Calculated properties

With r2SCAN+rVV10, we obtain for PtTe2S6 [C2/m] an averaged Pt self-IFC of 354 N/m, an averaged Te self-IFC of 147 N/m and an averaged S self-IFC of 123 N/m.

With r2SCAN+rVV10, we obtain for KCuTe [P63/mmc] an averaged K self-IFC of 32 N/m, an averaged Cu self-IFC of 67 N/m and an averaged Te self-IFC of 105 N/m.

Calculations on InOBr [Pmmn] with r2SCAN+rVV10 yield an averaged In self-IFC of 223 N/m, an averaged O self-IFC of 187 N/m and an averaged Br self-IFC of 75 N/m.

With r²SCAN, we obtain for tetragonal LaYO2Te [I4mm] an averaged La self-IFC of 193 N/m, an averaged Y self-IFC of 176 N/m, an averaged O self-IFC of 154 N/m and an averaged Te self-IFC of 58 N/m.

With r²SCAN, we obtain for Li4Al3Ge3O12I [P-43n] an averaged Li self-IFC of 53 N/m, an averaged Al self-IFC of 469 N/m, an averaged Ge self-IFC of 632 N/m, an averaged O self-IFC of 302 N/m and an averaged I self-IFC of 30 N/m.

With r2SCAN+rVV10, we obtain for rhombohedral Bi2GeSe4 [R3m] an averaged Bi self-IFC of 92 N/m, an averaged Ge self-IFC of 70 N/m and an averaged Se self-IFC of 75 N/m.

Calculations on 6H-RbMgH3 with r²SCAN yield an averaged Rb self-IFC of 46 N/m, an averaged Mg self-IFC of 104 N/m and an averaged H self-IFC of 46 N/m.

Calculations on orthorhombic LaIr2B2 [Fddd] with r²SCAN yield an averaged La self-IFC of 95 N/m, an averaged Ir self-IFC of 279 N/m and an averaged B self-IFC of 180 N/m.

With r²SCAN, we obtain for hexagonal Li8SiO6 [P63cm] an averaged Li self-IFC of 92 N/m, an averaged Si self-IFC of 747 N/m and an averaged O self-IFC of 237 N/m.

Calculations on β-Zr2N2S with r²SCAN yield an averaged Zr self-IFC of 290 N/m, an averaged N self-IFC of 250 N/m and an averaged S self-IFC of 127 N/m.

With r²SCAN, we obtain for FeZr2S4 [Cm] an averaged Fe self-IFC of 151 N/m, an averaged Zr self-IFC of 165 N/m and an averaged S self-IFC of 149 N/m.

Calculations on Rb4(O2)3 [P1] with r²SCAN yield an averaged Rb self-IFC of 37 N/m and an averaged O self-IFC of 147 N/m.

Calculations on MgMn(SeO4)2 [I-4m2] with r2SCAN+U yield an averaged Mg self-IFC of 69 N/m, an averaged Mn self-IFC of 114 N/m, an averaged Se self-IFC of 946 N/m and an averaged O self-IFC of 266 N/m.

Calculations on BaZn [Pm-3m] with r²SCAN yield an averaged Ba self-IFC of 37 N/m and an averaged Zn self-IFC of 22 N/m.

With r2SCAN+rVV10, we obtain for monoclinic Ba2N2I [C2/c] an averaged Ba self-IFC of 91 N/m, an averaged N self-IFC of 270 N/m and an averaged I self-IFC of 45 N/m.

Calculations on monoclinic Sc3Se2S2 [C2/m] with r²SCAN yield an averaged Sc self-IFC of 114 N/m, an averaged Se self-IFC of 118 N/m and an averaged S self-IFC of 127 N/m.